First-principles data

entrance-channel complex of the gas-phase WBr5 + HCOOH → W(HCOO)Br4 + HBr protolysis, doublet / ωB97X-D3(BJ) / W-Br distance (bond that the reaction breaks) 2.54 Å / W-Br Mayer bond order (bond that the reaction breaks) 0.84 / H-O distance (bond that the reaction breaks) 1.00 Å / H-O Mayer bond order (bond that the reaction breaks) 0.85 / W-O distance (bond that the reaction forms) 2.23 Å / W-O Mayer bond order (bond that the reaction forms) 0.37